MoGeSi (P2₁/m), uniaxially strained by +2% along [100]
functional: GGA-PBE
DOS near EF (about ±0.4 eV): 0.146 states/eV per atom
strain-induced change in total energy: 4.832 meV per atom
uniaxial normal stress (compression negative): 5.052 GPa

lithium manganese niobium oxide (LiMnNbO₄) (Imma)
functional: optB88-vdW
remark: not the ground state
DOS near EF (about ±0.4 eV): 0.352 states/eV per atom
spin polarisation of the electronic states near the Fermi level: -4.81 %
maximum spin magnetic moment on a single atom: 3.454 Bohr magnetons

Ni2In3Al (Cmmm), on the lattice of Pt2In3Al
functional: GGA-PBEsol
DOS near EF (about ±0.4 eV): 0.512 states/eV per atom

Ag₂Nb₃S₆Te (Amm2), +3% (001) biaxial strain
functional: DFT-LDA
DOS near EF (about ±0.4 eV): 0.402 states/eV per atom

cobalt nickel silicide (CoNiSi₄) (C2/m)
functional: GGA-PBE
DOS near EF (about ±0.4 eV): 0.197 states/eV per atom

ordered Zr₀.₁₂₅Hf₀.₈₇₅Si (Pmmm), pressure: 4 GPa
functional: GGA-PBEsol
DOS near EF (about ±0.4 eV): 0.472 states/eV per atom

Sn (elemental tin) (Cmce)
functional: r²SCAN
DOS near EF (about ±0.4 eV): 0.523 states/eV per atom

cesium tungsten oxide (CsW₃O₉) (P6/mmm)
functional: DFT-LDA
DOS near EF (about ±0.4 eV): 0.122 states/eV per atom

B2AlSb3 (P3m1)
functional: BLYP
DOS near EF (about ±0.4 eV): 0.051 states/eV per atom

Au3CuSn4 (Pmma), +2% uniaxial strain along [001]
functional: GGA-PBEsol
DOS near EF (about ±0.4 eV): 0.367 states/eV per atom

lanthanum iron aluminum oxide (La₃FeAl₂O₉) (Cmmm)
functional: r2SCAN+rVV10
DOS near EF (about ±0.4 eV): 0.141 states/eV per atom
spin polarisation of the electronic states near the Fermi level: -78.76 %

Ga2SbI (P3m1)
functional: rVV10
remark: doubtful
DOS near EF (about ±0.4 eV): 0.281 states/eV per atom

niobium nickel silicide (Nb₄NiSi) (P4/mcc)
functional: GGA-PBE
DOS near EF (about ±0.4 eV): 0.895 states/eV per atom

W₂Mo₂SeTe₇ (Pm), +6.75% [010]/[001] shear strain
functional: r²SCAN
DOS near EF (about ±0.4 eV): 0.250 states/eV per atom

MnTe₂ (manganese ditelluride) (Fd-3m)
functional: GGA-PBE
DOS near EF (about ±0.4 eV): 0.517 states/eV per atom
spin polarisation of the electronic states near the Fermi level: 7.58 %
shear modulus (VRH average): 12.62 GPa
E_Hill: 32.43 GPa
single-crystal elastic constant C11: 39.84 GPa
single-crystal elastic constant C12: 17.71 GPa

ordered Hf₀.₇₅Ti₀.₂₅S₂ (Cmmm)
functional: GGA-PBEsol
remark: doubtful
DOS near EF (about ±0.4 eV): 0.387 states/eV per atom

niobium tungsten sulfide (NbW₃S₈) (P6₃/mmc)
functional: GFN1-xTB (tight binding)
DOS near EF (about ±0.4 eV): 0.382 states/eV per atom
configurational energy (Pmm2 ordering taken as zero): 2.211 meV per atom

Pb₂CGe (Cm)
functional: r²SCAN
DOS near EF (about ±0.4 eV): 0.315 states/eV per atom

intermetallic Zr₄Mo₅Fe₃ (C2/m), uniaxially strained by +2% along [010]
functional: PW91
DOS near EF (about ±0.4 eV): 1.040 states/eV per atom

ordered ReSe₀.₇₅Te₁.₂₅ (P3m1), constrained to the W₄Se₃Te₅ lattice
functional: rev-vdW-DF2
remark: doubtful
DOS near EF (about ±0.4 eV): 0.922 states/eV per atom

HfZr₂CN₂ (C2/m)
functional: GGA-PBEsol
DOS near EF (about ±0.4 eV): 0.272 states/eV per atom

Pd₃Ni₄Ge₄Si (I4mm), +1% (001) biaxial strain
functional: GGA-PBEsol
DOS near EF (about ±0.4 eV): 0.423 states/eV per atom
strain-induced change in total energy: 1.865 meV per atom
average in-plane stress (σxx + σyy)/2 (tensile > 0): 2.271 GPa

yttrium scandium nitride (YSc₂N₃) (P-3m1), +0.5% (0001) biaxial strain
functional: GGA-PBE
DOS near EF (about ±0.4 eV): 0.037 states/eV per atom

lithium nickel phosphide (LiNi₆P₄) (P-6m2)
functional: r²SCAN
DOS near EF (about ±0.4 eV): 0.478 states/eV per atom

Ge₃BiGaTe₆ (R3m), +2.4% (0001) biaxial strain
functional: vdW-DF-cx
remark: doubtful: the average over energy may be far from the value at the Fermi level itself, and can even change the other way
DOS near EF (about ±0.4 eV): 0.375 states/eV per atom

CsCl-type HgMn (Pm-3m)
functional: SCAN
DOS near EF (about ±0.4 eV): 0.425 states/eV per atom
maximum spin magnetic moment on a single atom: 3.979 Bohr magnetons
observed: ordered moment = 3.7 μB (powder, for Mn, neutron diffraction)

SnSi₅C₂Ge₄ (Cm), uniaxially strained by +0.8% along [100]
functional: GGA-PBE
DOS near EF (about ±0.4 eV): 0.070 states/eV per atom
strain-induced change in total energy: 0.457 meV per atom
uniaxial normal stress (compression negative): 1.022 GPa

titanium tungsten carbide (TiW₃C₂) (P6₃/mmc)
functional: BLYP
DOS near EF (about ±0.4 eV): 0.790 states/eV per atom

W₃ReS₄Se₄ (P3m1), pressure: 4 GPa
functional: optB88-vdW
DOS near EF (about ±0.4 eV): 0.229 states/eV per atom

intermetallic NbMo₃ (P2/m)
functional: GGA-PBE
DOS near EF (about ±0.4 eV): 0.527 states/eV per atom

CrN (chromium(III) nitride) (I4/mmm), -3% (001) biaxial strain
functional: r²SCAN
DOS near EF (about ±0.4 eV): 0.278 states/eV per atom
maximum spin magnetic moment on a single atom: 2.503 Bohr magnetons
observed: unstrained CrN (NaCl type): ordered moment = 2.4 μB (for Cr, low temperature, neutron diffraction)

titanium niobium oxide (Ti₃NbO₈) (P2/m), under biaxial strain of +3% in the (100) plane, other dimensions fixed
functional: GFN1-xTB (tight binding)
DOS near EF (about ±0.4 eV): 0.317 states/eV per atom
strain-induced change in total energy: 15.19 meV per atom
average in-plane stress (σxx + σyy)/2 (tensile > 0): 8.082 GPa